Computed values

With rev-vdW-DF2, we obtain for CH3C(CH2)CHC(CH2)CH2 on the (10-15) surface of ruthenium a minimum bond length from adsorbed-species carbon to surface ruthenium of 2.09 Å and a longest C-C bond length in the adsorbate of 1.52 Å.